Simulation summary

When monoclinic NiFe3Mo6N2 (space group No. 4) is calculated with DFT (r2SCAN), the number of 4d electrons per molybdenum atom in filled states is 5.1, the barycentre of the filled part of the Mo 4d band referenced to the Fermi energy is -3.04 eV, the number of 3d electrons per iron atom in filled states is 6.6, the barycentre of the filled part of the Fe 3d band referenced to the Fermi energy is -2.92 eV, the number of 3d electrons per nickel atom in filled states is 8.8 and the barycentre of the filled part of the Ni 3d band referenced to the Fermi energy is -2.16 eV.